Computed values

At the PET-MAD-S 1.6 (machine-learned potential) level, Al2Ca6Cd3Mg in I4mm, no. 107 shows a bulk modulus K of 33 GPa.
At the HSE level, AlGeSiZr2 in Imm2, no. 44 shows a bulk modulus K of 134 GPa.
According to MACE-MPA-0 (machine-learned potential), Sr3CaS4 in Pm-3m has a bulk modulus K of 51 GPa.
According to SevenNet-0 (machine-learned potential), Nb2Ti3Ir in R-3m has a bulk modulus K of 156 GPa.
At the GGA-PBEsol level, Nb2Si in I4/mcm, no. 140 shows a bulk modulus K of 204 GPa.
According to HISS, CdRhNiHg in F-43m has a bulk modulus K of 148 GPa.
According to GGA-PBEsol, MgCdSeS in Pc has a bulk modulus K of 48 GPa.
At the GGA-PBEsol level, PdAgSn4 in P4/mmm shows a bulk modulus K of 78 GPa.
At the GGA-PBEsol level, Cl4H2KTl in I422, no. 97 shows a bulk modulus K of 18 GPa.
At the HSE level, InOTi2 in P63/mmc, no. 194 shows a bulk modulus K of 154 GPa.
According to GGA-PBEsol, CaO2Sr in R-3m, no. 166 has a bulk modulus K of 103 GPa.
According to vdW-DF2, Mg4RbSb3 in P4/mmm, no. 123 has a bulk modulus K of 21 GPa.